compound	case	functional	remark	log10 of the uptake rate on TiN(100) over that on Si3N4 (250 °C)	log10 of the uptake rate on TiN(100) over that on Si3N4 (400 °C)
clean TiN(100) versus NH2/NH-terminated amorphous Si3N4 (4.3 and 4.3 nm⁻², respectively)	initial uptake of MoF6 after the inhibitor butanethiol (100 Pa; a full layer wherever it stays), precursor pressure of 10 Pa	transition-state theory on optB88-vdW//r2SCAN+rVV10 (no better than guessing on published processes)	r2SCAN+rVV10 missed its lab check on sticking probabilities; first steps on ideal surfaces, not a film's selectivity; one patch of a glass that a learned potential made; the slab has a lower form; this approach missed its lab check on selectivity; uptake on TiN(100) is rough	-13.3	-9.8